First-principles data

* Pb2Bi2Fe2ZrTiO12 (C2): BLYP (remark: not the ground state; doubtful: it includes the strain energy of another functional's geometry) mixing enthalpy with respect to Imm2 PbBiFeTiO6 and Imm2 PbBiFeZrO6 -1.887 meV per atom